Computed values

rhombohedral Mo₃Cr₃Sn₂ (R32) was studied in DFT-PBEsol, where its volume per atom equals 14.8 Å3/atom. monoclinic NiSnNb₂O₈ (C2/m) (under biaxial strain of -0.5% in the (001) plane) was studied in DFT-PBE, where its longest O bond length in the first coordination shell equals 2.144 Å and its εzz (z normal to the (001) plane) equals 0.329 %.